Relaxed structures from a DFT study of Tc on Mg's site in MgO (Fm-3m)

They can include metastable forms and reference structures, such as a clean host or a free molecule. Learned potentials proposed many of the starting structures, and made any amorphous part.

A periodic cell (Mg79O80Tc, charge -1), relaxed in HSE06:
160
Lattice="4.2038 8.4076 -8.4076 8.4076 8.4076 4.2038 8.4076 -8.4076 4.2038" pbc="T T T"
Mg 4.203 6.333 -6.333
O 6.306 6.305 -6.305
Mg 6.277 8.408 -6.333
O 8.421 8.408 -6.294
O 8.393 2.112 -4.205
Mg 10.537 2.075 -4.204
O 2.102 4.204 -4.204
Mg 4.201 4.207 -4.205
O 6.304 4.206 -4.204
Mg 8.409 4.201 -4.206
O 10.499 4.218 -4.204
O 4.203 6.295 -4.189
Mg 6.299 6.31 -4.208
O 8.405 6.306 -4.204
Mg 10.504 6.307 -4.205
O 6.314 8.408 -4.19
Mg 8.401 8.408 -4.208
O 10.511 8.408 -4.201
O 8.405 10.509 -4.204
Mg 10.504 10.508 -4.205
O 10.499 12.597 -4.204
Mg 6.306 0 -2.102
O 8.394 0 -2.093
Mg 10.537 0 -2.13
O 2.102 2.102 -2.102
Mg 4.2 2.098 -2.095
O 6.306 2.104 -2.102
Mg 8.412 2.098 -2.108
O 10.509 2.103 -2.102
Mg 12.611 2.075 -2.129
O 14.713 2.102 -2.102
O 4.204 4.201 -2.1
Mg 6.306 4.204 -2.102
O 8.408 4.201 -2.103
Mg 10.514 4.2 -2.106
O 12.611 4.218 -2.091
Mg 14.709 4.2 -2.106
O 6.306 6.303 -2.102
Mg 8.407 6.3 -2.105
O 10.51 6.308 -2.104
Mg 12.61 6.307 -2.096
O 14.711 6.308 -2.102
Mg 16.819 6.309 -2.097
Mg 6.306 8.408 -2.102
O 8.41 8.408 -2.107
Mg 10.512 8.408 -2.103
O 12.614 8.408 -2.103
Mg 14.712 8.408 -2.104
Mg 8.407 10.515 -2.105
O 10.51 10.508 -2.104
Mg 12.61 10.508 -2.096
O 14.711 10.508 -2.102
Mg 16.819 10.506 -2.097
Mg 10.514 12.615 -2.106
O 12.611 12.597 -2.091
Mg 14.709 12.615 -2.106
O 12.611 0 -1.962
Mg 6.309 -2.107 0
O 8.408 -2.102 -0.003
Mg 10.515 -2.098 -0.004
Tc 0 0 0
O 2.242 0 0.001
Mg 4.231 0 0.002
O 6.311 0 0.003
Mg 8.412 0 -0.007
O 10.498 0 0.014
Mg 12.61 0 0.027
Mg 2.074 2.075 0
O 4.218 2.112 0.001
Mg 6.309 2.107 0
O 8.408 2.102 -0.003
Mg 10.515 2.098 -0.004
O 12.61 2.112 0.014
Mg 14.707 2.098 -0.004
Mg 4.202 4.201 0.003
O 6.307 4.206 0
Mg 8.41 4.207 0.002
O 10.51 4.204 0
Mg 12.609 4.201 -0.002
O 14.712 4.201 0
Mg 16.817 4.207 -0.002
Mg 6.312 6.31 0.004
O 8.409 6.295 -0.014
Mg 10.504 6.309 0.004
O 12.611 6.306 0.003
Mg 14.71 6.3 0
O 16.801 6.295 -0.001
Mg 18.945 6.333 0
Mg 8.409 8.408 -0.027
O 10.521 8.408 -0.013
Mg 12.607 8.408 0.007
O 14.708 8.408 -0.003
Mg 16.788 8.408 -0.001
O 18.778 8.408 -0.001
Mg 10.504 10.506 0.004
O 12.611 10.509 0.003
Mg 14.71 10.515 0
O 8.408 8.408 1.962
O 4.204 -4.204 2.102
Mg 6.31 -4.207 2.107
O 8.408 -4.189 2.091
Mg 10.505 -4.207 2.107
Mg 4.2 -2.098 2.097
O 6.308 -2.1 2.102
Mg 8.409 -2.101 2.096
O 10.509 -2.1 2.104
Mg 12.612 -2.107 2.105
Mg 6.307 0 2.105
O 8.405 0 2.104
Mg 10.507 0 2.103
O 12.609 0 2.108
Mg 4.2 2.098 2.097
O 6.308 2.1 2.102
Mg 8.409 2.101 2.096
O 10.509 2.1 2.104
Mg 12.612 2.107 2.105
O 14.713 2.104 2.102
O 4.204 4.204 2.102
Mg 6.31 4.207 2.107
O 8.408 4.189 2.091
Mg 10.505 4.207 2.107
O 12.611 4.206 2.103
Mg 14.713 4.204 2.102
O 16.815 4.206 2.1
O 6.306 6.305 2.102
Mg 8.408 6.333 2.129
O 10.51 6.305 2.102
Mg 12.607 6.31 2.108
O 14.713 6.303 2.102
Mg 16.819 6.31 2.096
O 18.917 6.305 2.102
Mg 10.482 8.408 2.13
O 12.625 8.408 2.094
O 8.408 -6.166 4.204
Mg 8.408 -4.176 4.204
O 10.52 -4.189 4.204
O 8.408 -2.094 4.204
Mg 10.515 -2.101 4.205
O 12.614 -2.102 4.204
Mg 8.408 0 4.204
O 10.508 0 4.201
Mg 12.618 0 4.208
O 14.705 0 4.19
O 8.408 2.094 4.204
Mg 10.515 2.101 4.205
O 12.614 2.102 4.204
Mg 14.72 2.098 4.208
O 16.816 2.112 4.19
Mg 8.408 4.176 4.204
O 10.52 4.189 4.204
Mg 12.61 4.207 4.206
O 14.715 4.201 4.204
Mg 16.818 4.201 4.205
O 8.408 6.166 4.204
Mg 10.482 6.333 4.204
O 12.626 6.295 4.205
O 12.598 0 6.294
Mg 14.742 0 6.333
O 14.713 2.102 6.305
Mg 16.816 2.075 6.333

A periodic cell (Mg79O80Tc, net moment 1 μB), relaxed in HSE06:
160
Lattice="4.2038 8.4076 -8.4076 8.4076 8.4076 4.2038 8.4076 -8.4076 4.2038" pbc="T T T"
Mg 4.203 6.306 -6.304
O 6.305 6.306 -6.306
Mg 6.303 8.409 -6.304
Mg 12.611 0.011 -4.2
O 8.406 2.102 -4.203
Mg 10.52 2.102 -4.2
Mg 4.204 4.202 -4.204
O 6.306 4.203 -4.204
Mg 8.408 4.202 -4.203
O 10.512 4.201 -4.208
Mg 12.611 4.193 -4.2
O 4.203 6.302 -4.201
Mg 6.306 6.305 -4.204
O 8.409 6.302 -4.207
Mg 10.512 6.306 -4.203
O 12.611 6.308 -4.202
O 6.306 8.405 -4.204
Mg 8.408 8.403 -4.207
O 10.51 8.407 -4.207
Mg 12.611 8.408 -4.202
O 8.41 10.509 -4.209
Mg 10.513 10.509 -4.207
O 10.51 12.612 -4.207
Mg 12.611 12.61 -4.202
O 12.611 14.711 -4.202
O 12.611 2.102 -4.1
Mg 6.308 -0.002 -2.102
O 8.408 0 -2.103
Mg 10.511 0.001 -2.1
O 12.611 -0.007 -2.091
O 2.15 2.102 -2.102
Mg 4.221 2.102 -2.101
O 6.308 2.102 -2.101
Mg 8.409 2.102 -2.102
O 10.502 2.102 -2.091
Mg 12.61 2.102 -2.074
O 14.719 2.102 -2.092
O 4.207 4.205 -2.101
Mg 6.308 4.206 -2.102
O 8.408 4.204 -2.103
Mg 10.511 4.203 -2.1
O 12.611 4.211 -2.091
Mg 14.711 4.203 -2.1
O 6.306 6.306 -2.102
Mg 8.409 6.306 -2.103
O 10.51 6.306 -2.102
Mg 12.61 6.305 -2.101
O 14.713 6.306 -2.102
Mg 6.308 8.409 -2.104
O 8.408 8.4 -2.113
Mg 10.508 8.409 -2.104
O 12.611 8.407 -2.101
Mg 14.711 8.406 -2.102
Mg 8.409 10.509 -2.13
O 10.517 10.509 -2.113
Mg 12.61 10.509 -2.102
O 14.711 10.509 -2.103
Mg 16.798 10.509 -2.103
Mg 10.508 12.61 -2.104
O 12.611 12.612 -2.101
Mg 14.711 12.613 -2.102
O 10.507 -4.207 0.004
Mg 6.308 -2.101 -0.001
O 8.408 -2.1 -0.002
Mg 10.507 -2.102 -0.001
O 2.099 0.003 -0.004
Mg 4.204 0.002 0.001
O 6.306 0 0
Mg 8.408 0.001 -0.002
O 10.509 -0.001 0.003
Mg 12.611 -0.004 0.003
Mg 2.091 2.102 0.004
O 4.206 2.102 0.002
Mg 6.307 2.102 0.002
O 8.406 2.102 0.002
Mg 10.506 2.102 0.003
O 12.609 2.102 0.005
Mg 14.713 2.102 0
Mg 4.204 4.202 0.001
O 6.306 4.204 0
Mg 8.408 4.203 -0.002
O 10.509 4.205 0.003
Mg 12.611 4.208 0.003
O 14.713 4.206 0
Mg 16.816 4.208 -0.004
Mg 6.308 6.305 -0.001
O 8.408 6.304 -0.002
Mg 10.507 6.306 -0.001
O 12.61 6.309 0.003
Mg 14.713 6.307 0
O 16.816 6.309 -0.003
Mg 18.919 6.306 0.001
Mg 8.408 8.418 -0.004
O 10.507 8.41 0.004
Mg 12.611 8.41 -0.001
O 14.713 8.408 0
Mg 16.815 8.41 0
O 18.92 8.41 -0.004
Mg 10.499 10.509 -0.004
O 12.613 10.509 -0.001
Mg 14.713 10.509 0
Mg 6.293 -4.191 2.101
O 8.408 -4.156 2.102
Mg 10.522 -4.191 2.102
Mg 4.201 -2.1 2.101
O 6.304 -2.1 2.101
Mg 8.408 -2.085 2.102
O 10.511 -2.1 2.103
Mg 12.614 -2.1 2.103
O 4.203 -0.001 2.1
Mg 6.304 0.001 2.101
O 8.408 0.002 2.102
Mg 10.511 0.001 2.102
O 12.613 -0.001 2.103
Mg 4.202 2.102 2.102
O 6.306 2.102 2.102
Mg 8.408 2.102 2.102
O 10.509 2.102 2.102
Mg 12.613 2.102 2.102
O 14.708 2.102 2.092
Mg 6.304 4.202 2.101
O 8.408 4.202 2.102
Mg 10.511 4.202 2.102
O 12.613 4.205 2.103
Mg 14.716 4.203 2.1
O 16.816 4.211 2.091
O 6.304 6.303 2.101
Mg 8.408 6.289 2.102
O 10.511 6.303 2.103
Mg 12.614 6.304 2.103
O 14.714 6.306 2.102
Mg 16.816 6.305 2.1
O 18.917 6.306 2.102
O 8.408 8.36 2.102
Mg 10.522 8.395 2.102
O 12.614 8.407 2.103
O 16.816 2.102 4.1
O 10.507 -4.206 4.2
Mg 10.507 -2.101 4.205
O 12.611 -2.102 4.204
O 10.509 0 4.204
Mg 12.611 0.002 4.202
O 14.716 0.002 4.207
O 8.41 2.102 4.202
Mg 10.508 2.102 4.202
O 12.609 2.102 4.201
Mg 14.725 2.102 4.2
O 10.509 4.204 4.204
Mg 12.611 4.202 4.202
O 14.716 4.201 4.207
Mg 16.815 4.193 4.2
Mg 10.507 6.305 4.205
O 12.611 6.306 4.204
O 12.61 -4.203 6.304
Mg 12.608 -2.104 6.305
O 12.608 -0.001 6.305
Mg 14.701 -0.013 6.305
O 14.665 2.102 6.305
Tc 16.815 2.102 6.306
O 12.608 4.205 6.305

A periodic cell (Mg79O80Tc, charge +1, net moment 2 μB), relaxed in HSE06:
160
Lattice="4.2038 8.4076 -8.4076 8.4076 8.4076 4.2038 8.4076 -8.4076 4.2038" pbc="T T T"
Mg 4.204 8.387 -8.368
Mg 4.203 6.302 -6.3
O 6.303 6.308 -6.308
Mg 8.401 6.31 -6.306
Mg 6.309 8.407 -6.3
O 8.408 2.102 -4.207
Mg 10.492 2.102 -4.186
O 12.611 2.102 -4.189
Mg 4.21 4.204 -4.207
O 6.306 4.204 -4.204
Mg 8.402 4.204 -4.201
O 10.517 4.197 -4.212
Mg 12.611 4.225 -4.164
O 4.202 6.304 -4.201
Mg 6.306 6.306 -4.204
O 8.41 6.304 -4.207
Mg 10.507 6.309 -4.202
O 6.306 8.407 -4.204
Mg 8.408 8.406 -4.209
O 10.51 8.406 -4.206
O 8.408 10.509 -4.209
Mg 10.513 10.509 -4.209
O 10.51 12.613 -4.206
Mg 6.31 -0.002 -2.101
O 8.41 -0.001 -2.102
Mg 10.506 -0.001 -2.095
O 12.611 0.003 -2.099
O 2.117 2.102 -2.102
Mg 4.235 2.102 -2.101
O 6.311 2.102 -2.102
Mg 8.406 2.102 -2.098
O 10.512 2.102 -2.101
Mg 12.61 2.102 -2.071
O 14.71 2.102 -2.102
O 4.207 4.201 -2.101
Mg 6.31 4.206 -2.101
O 8.41 4.205 -2.102
Mg 10.506 4.204 -2.095
O 12.611 4.201 -2.099
Mg 14.716 4.204 -2.096
O 6.309 6.308 -2.1
Mg 8.408 6.302 -2.108
O 10.509 6.306 -2.102
Mg 12.611 6.31 -2.096
O 14.71 6.304 -2.104
Mg 16.809 6.302 -2.102
Mg 6.303 8.407 -2.108
O 8.409 8.41 -2.105
Mg 10.513 8.407 -2.108
O 12.609 8.406 -2.102
Mg 14.709 8.406 -2.103
Mg 8.409 10.51 -2.133
O 10.507 10.51 -2.103
Mg 12.613 10.509 -2.106
O 14.708 10.509 -2.102
Mg 16.784 10.509 -2.103
Mg 10.513 12.612 -2.108
O 12.609 12.613 -2.102
Mg 14.709 12.613 -2.103
O 10.502 -4.21 0.008
Mg 6.304 -2.099 -0.003
O 8.408 -2.11 0.009
Mg 10.512 -2.099 -0.002
O 2.094 0.006 -0.008
Mg 4.21 -0.001 0.004
O 6.308 -0.002 0
Mg 8.408 0.004 -0.001
O 10.509 -0.002 0.002
Mg 12.611 -0.002 0.005
Mg 2.12 2.102 0.018
O 4.205 2.102 -0.003
Mg 6.311 2.102 0.003
O 8.409 2.102 0
Mg 10.507 2.102 0.005
O 12.611 2.102 0.005
Mg 14.713 2.102 0
Mg 4.21 4.204 0.004
O 6.308 4.206 0
Mg 8.408 4.2 -0.001
O 10.509 4.206 0.002
Mg 12.611 4.206 0.005
O 14.713 4.204 0
Mg 16.816 4.206 -0.005
Mg 6.304 6.303 -0.003
O 8.408 6.314 0.009
Mg 10.512 6.303 -0.002
O 12.61 6.308 0.003
Mg 14.713 6.306 0
O 16.817 6.308 -0.003
Mg 18.915 6.303 0.001
Mg 8.408 8.386 -0.039
O 10.502 8.414 0.008
Mg 12.617 8.407 -0.003
O 14.713 8.407 0
Mg 16.81 8.407 0.003
O 18.925 8.414 -0.008
Mg 10.527 10.509 -0.018
O 12.611 10.509 0.003
Mg 14.713 10.509 0
O 8.408 -4.259 2.102
Mg 6.266 -4.183 2.101
Mg 10.549 -4.183 2.102
O 6.315 -2.11 2.101
Mg 8.408 -2.07 2.102
O 10.501 -2.11 2.103
Mg 12.618 -2.098 2.102
O 4.204 -0.001 2.099
Mg 6.305 0.004 2.101
O 8.408 0.001 2.102
Mg 10.51 0.004 2.102
O 12.612 -0.001 2.105
Mg 4.208 2.102 2.104
O 6.306 2.102 2.101
Mg 8.408 2.102 2.102
O 10.51 2.102 2.103
Mg 12.607 2.102 2.1
O 14.716 2.102 2.102
O 4.204 4.205 2.099
Mg 6.305 4.2 2.101
O 8.408 4.202 2.102
Mg 10.51 4.2 2.102
O 12.612 4.205 2.105
Mg 14.711 4.204 2.096
O 16.816 4.201 2.099
O 6.315 6.314 2.101
Mg 8.408 6.274 2.102
O 10.501 6.314 2.103
Mg 12.618 6.302 2.102
O 14.716 6.304 2.104
Mg 16.816 6.31 2.096
O 18.917 6.306 2.102
Mg 10.549 8.387 2.102
O 12.614 8.41 2.103
O 8.408 8.462 2.102
O 10.502 -4.21 4.196
O 8.407 -2.11 4.195
Mg 10.511 -2.099 4.206
O 12.611 -2.102 4.204
Mg 8.407 0.004 4.204
O 10.507 -0.002 4.203
Mg 12.605 0 4.2
O 14.721 0.006 4.212
O 8.407 2.102 4.204
Mg 10.505 2.102 4.201
O 12.61 2.102 4.206
Mg 14.696 2.102 4.186
O 16.815 2.102 4.189
Mg 8.407 4.2 4.204
O 10.507 4.206 4.203
Mg 12.605 4.204 4.2
O 14.721 4.197 4.212
Mg 16.816 4.225 4.164
O 8.407 6.314 4.195
Mg 10.511 6.303 4.206
O 12.611 6.306 4.204
O 12.608 0.003 6.305
Mg 14.674 -0.021 6.305
O 14.699 2.102 6.305
Tc 16.815 2.102 6.306
O 12.608 4.201 6.305

A periodic cell (Mg79O80Tc, charge +2, net moment 3 μB), relaxed in HSE06:
160
Lattice="4.2038 8.4076 -8.4076 8.4076 8.4076 4.2038 8.4076 -8.4076 4.2038" pbc="T T T"
Mg 4.203 8.36 -8.361
Mg 4.203 6.298 -6.297
O 6.302 6.307 -6.309
Mg 8.399 6.314 -6.307
Mg 6.309 8.403 -6.298
O 8.416 2.102 -4.218
Mg 10.464 2.102 -4.158
Mg 4.212 4.209 -4.207
O 6.306 4.203 -4.204
Mg 8.4 4.209 -4.201
O 10.523 4.191 -4.218
Mg 12.611 4.251 -4.158
O 4.201 6.304 -4.2
Mg 6.306 6.306 -4.204
O 8.41 6.304 -4.208
Mg 10.505 6.315 -4.201
O 6.306 8.409 -4.204
Mg 8.408 8.405 -4.212
O 10.507 8.408 -4.205
Mg 12.61 8.416 -4.202
O 8.405 10.51 -4.214
Mg 10.513 10.51 -4.213
O 12.607 10.509 -4.201
O 10.507 12.611 -4.205
Mg 12.61 12.603 -4.202
Mg 8.409 10.51 -2.158
Mg 6.314 -0.003 -2.102
O 8.414 0.001 -2.105
Mg 10.506 -0.004 -2.093
O 12.611 0.012 -2.107
O 2.021 2.102 -2.102
Mg 4.26 2.102 -2.101
O 6.316 2.102 -2.105
Mg 8.403 2.102 -2.094
O 10.525 2.102 -2.109
O 14.699 2.102 -2.11
O 4.198 4.192 -2.102
Mg 6.314 4.207 -2.102
O 8.414 4.203 -2.105
Mg 10.506 4.208 -2.093
O 12.611 4.192 -2.107
Mg 14.716 4.209 -2.094
O 6.31 6.307 -2.099
Mg 8.408 6.298 -2.111
O 10.509 6.306 -2.102
Mg 12.611 6.314 -2.093
O 14.709 6.304 -2.105
Mg 16.807 6.298 -2.103
Mg 6.303 8.403 -2.11
O 8.408 8.42 -2.097
Mg 10.513 8.404 -2.111
O 12.605 8.409 -2.099
Mg 14.705 8.405 -2.102
O 10.494 10.51 -2.095
Mg 12.616 10.51 -2.11
O 14.703 10.509 -2.099
Mg 16.759 10.509 -2.103
Mg 10.513 12.615 -2.111
O 12.605 12.61 -2.099
Mg 14.705 12.614 -2.102
Mg 12.61 2.102 -2.046
O 10.496 -4.216 0.014
Mg 6.303 -2.092 -0.005
O 8.409 -2.107 0.012
Mg 10.514 -2.092 -0.003
O 2.088 0.013 -0.014
Mg 4.213 -0.004 0.004
O 6.307 0 -0.002
Mg 8.409 0.009 -0.002
O 10.512 0 0.001
Mg 12.611 -0.003 0.008
Mg 2.148 2.102 0.045
O 4.197 2.102 -0.015
Mg 6.315 2.102 0.003
O 8.412 2.102 -0.003
Mg 10.506 2.102 0.009
O 12.614 2.102 0.01
Mg 14.713 2.102 0
Mg 4.213 4.208 0.004
O 6.307 4.203 -0.002
Mg 8.409 4.195 -0.002
O 10.512 4.203 0.001
Mg 12.611 4.207 0.008
O 14.713 4.203 0
Mg 16.815 4.207 -0.008
Mg 6.303 6.296 -0.005
O 8.409 6.311 0.012
Mg 10.514 6.296 -0.003
O 12.609 6.307 0.004
Mg 14.713 6.306 0
O 16.818 6.307 -0.004
Mg 18.912 6.296 0.003
Mg 8.408 8.36 -0.046
O 10.496 8.42 0.014
Mg 12.619 8.403 -0.003
O 14.713 8.409 0
Mg 16.807 8.403 0.003
O 18.931 8.42 -0.014
Mg 10.555 10.51 -0.046
O 12.603 10.509 0.014
Mg 14.713 10.51 0
O 8.408 -4.284 2.102
Mg 6.259 -4.157 2.101
Mg 10.556 -4.157 2.102
O 6.318 -2.107 2.1
O 10.497 -2.107 2.103
Mg 12.62 -2.094 2.102
Mg 8.408 -2.044 2.102
O 4.201 0.001 2.096
Mg 6.304 0.009 2.1
O 8.408 0.008 2.102
Mg 10.511 0.009 2.103
O 12.615 0.001 2.108
Mg 4.212 2.102 2.106
O 6.303 2.102 2.097
Mg 8.408 2.102 2.102
O 10.512 2.102 2.106
Mg 12.603 2.102 2.098
O 14.728 2.102 2.11
O 4.201 4.203 2.096
Mg 6.304 4.195 2.1
O 8.408 4.196 2.102
Mg 10.511 4.195 2.103
O 12.615 4.203 2.108
Mg 14.71 4.209 2.094
O 16.816 4.192 2.107
Mg 8.408 6.248 2.102
O 6.318 6.311 2.1
O 10.497 6.311 2.103
Mg 12.62 6.298 2.103
O 14.717 6.304 2.105
Mg 16.816 6.314 2.093
O 18.917 6.306 2.102
Mg 10.556 8.36 2.102
O 12.606 8.42 2.102
O 8.408 8.488 2.102
O 8.408 -6.306 4.123
O 10.496 -4.216 4.19
O 8.406 -2.107 4.191
Mg 10.512 -2.092 4.208
O 12.611 -2.102 4.204
O 10.508 0 4.206
Mg 12.602 -0.004 4.2
O 14.727 0.013 4.217
Mg 10.501 2.102 4.2
O 12.618 2.102 4.219
Mg 14.668 2.102 4.158
O 10.508 4.203 4.206
Mg 12.602 4.208 4.2
O 14.727 4.191 4.217
Mg 16.816 4.251 4.157
O 8.406 6.311 4.191
Mg 10.512 6.296 4.208
O 12.611 6.306 4.204
O 16.815 2.102 4.285
O 12.617 0.012 6.305
Mg 14.667 -0.047 6.305
O 14.794 2.102 6.305
Tc 16.815 2.102 6.306
O 12.617 4.192 6.305

A periodic cell (Mg79O80Tc, charge +3, net moment 2 μB), relaxed in HSE06:
160
Lattice="4.2038 8.4076 -8.4076 8.4076 8.4076 4.2038 8.4076 -8.4076 4.2038" pbc="T T T"
O 6.284 6.325 -6.333
Mg 4.203 6.254 -6.236
Mg 6.355 8.408 -6.237
O 8.415 2.081 -4.205
Mg 10.438 2.175 -4.205
O 2.102 4.204 -4.204
Mg 4.202 4.193 -4.191
O 6.299 4.206 -4.209
Mg 8.393 4.218 -4.206
O 10.531 4.196 -4.207
O 4.203 6.319 -4.206
Mg 6.309 6.299 -4.189
O 8.402 6.307 -4.214
Mg 10.505 6.321 -4.207
O 6.287 8.408 -4.21
Mg 8.417 8.408 -4.199
O 10.504 8.408 -4.212
O 8.402 10.508 -4.214
Mg 10.505 10.494 -4.207
O 10.531 12.619 -4.207
O 12.611 0 -2.199
Mg 6.306 0 -2.102
O 8.424 0 -2.127
O 2.08 2.082 -2.074
Mg 4.214 2.107 -2.106
O 6.306 2.099 -2.102
Mg 8.397 2.107 -2.098
O 10.532 2.082 -2.13
O 14.691 2.082 -2.129
O 4.199 4.2 -2.094
Mg 6.306 4.203 -2.102
O 8.413 4.2 -2.11
Mg 10.505 4.217 -2.098
O 12.609 4.192 -2.123
Mg 14.715 4.218 -2.095
O 6.306 6.305 -2.102
Mg 8.408 6.302 -2.114
O 10.507 6.305 -2.106
Mg 12.608 6.32 -2.098
O 14.71 6.307 -2.098
Mg 16.802 6.302 -2.107
Mg 6.306 8.408 -2.102
O 8.404 8.408 -2.118
Mg 10.513 8.408 -2.116
O 12.604 8.408 -2.098
Mg 14.698 8.408 -2.107
O 16.829 8.408 -2.077
Mg 8.408 10.514 -2.114
O 10.507 10.51 -2.106
Mg 12.608 10.496 -2.098
O 14.71 10.509 -2.098
Mg 16.802 10.513 -2.107
Mg 10.505 12.598 -2.098
O 12.609 12.623 -2.123
Mg 14.714 12.597 -2.095
Mg 10.461 0 -2.033
Mg 12.611 2.153 -2.032
Mg 8.409 8.408 -0.078
Mg 6.321 -2.107 0
O 8.418 -2.101 -0.005
Mg 10.505 -2.107 0.016
Tc 0 0 0
O 1.935 0 0.001
Mg 4.299 0 0.002
O 6.326 0 -0.005
Mg 8.406 0 0.011
O 10.529 0 -0.004
O 4.196 2.081 0.001
Mg 6.321 2.107 0
O 8.419 2.101 -0.005
Mg 10.505 2.107 0.016
O 12.61 2.088 -0.002
Mg 14.716 2.108 0.014
Mg 2.174 2.175 0.001
Mg 4.219 4.217 0.002
O 6.312 4.206 0.005
Mg 8.41 4.193 -0.013
O 10.51 4.204 0
Mg 12.609 4.214 0.013
O 14.707 4.202 -0.005
Mg 16.8 4.19 -0.002
Mg 18.845 6.232 -0.001
Mg 6.303 6.299 -0.014
O 8.409 6.319 0.002
Mg 10.514 6.3 -0.016
O 12.6 6.307 0.005
Mg 14.698 6.3 0
O 16.823 6.327 -0.001
O 10.49 8.408 0.004
Mg 12.613 8.408 -0.011
O 14.693 8.408 0.004
Mg 16.72 8.408 -0.002
O 19.084 8.408 -0.001
Mg 10.514 10.515 -0.016
O 12.601 10.509 0.005
Mg 14.698 10.515 0
Mg 12.61 0 0.078
Mg 8.408 6.254 2.032
Mg 10.558 8.408 2.033
O 4.204 -4.204 2.102
Mg 6.304 -4.19 2.095
O 8.41 -4.215 2.123
Mg 10.514 -4.19 2.098
Mg 4.217 -2.105 2.107
O 6.309 -2.101 2.098
Mg 8.411 -2.088 2.098
O 10.512 -2.102 2.106
Mg 12.611 -2.106 2.114
O 4.19 0 2.077
Mg 6.321 0 2.107
O 8.415 0 2.098
Mg 10.506 0 2.116
O 12.615 0 2.118
Mg 4.217 2.105 2.107
O 6.309 2.101 2.098
Mg 8.411 2.088 2.098
O 10.512 2.102 2.106
Mg 12.611 2.106 2.114
O 14.713 2.102 2.102
O 4.204 4.204 2.102
Mg 6.304 4.19 2.095
O 8.41 4.215 2.123
Mg 10.514 4.19 2.098
O 12.606 4.208 2.11
Mg 14.713 4.205 2.102
O 16.82 4.208 2.094
O 6.327 6.325 2.129
O 10.487 6.326 2.13
Mg 12.622 6.301 2.098
O 14.713 6.309 2.102
Mg 16.805 6.301 2.106
O 18.939 6.326 2.074
O 12.595 8.408 2.127
O 8.408 8.408 2.199
O 8.408 -6.472 4.204
O 10.488 -4.212 4.207
Mg 8.408 -4.106 4.204
O 8.408 -2.085 4.204
Mg 10.514 -2.087 4.206
O 12.617 -2.101 4.214
Mg 8.408 0 4.204
O 10.515 0 4.212
Mg 12.602 0 4.199
O 14.732 0 4.21
O 8.408 2.085 4.204
Mg 10.514 2.087 4.206
O 12.617 2.101 4.214
Mg 14.71 2.108 4.19
O 16.816 2.088 4.206
Mg 8.408 4.106 4.204
O 10.488 4.212 4.207
Mg 12.626 4.19 4.206
O 14.72 4.202 4.209
Mg 16.817 4.214 4.191
Mg 10.581 6.232 4.205
O 12.604 6.327 4.205
O 8.407 6.472 4.204
Mg 14.664 0 6.237
Mg 16.816 2.153 6.236
O 14.735 2.082 6.333
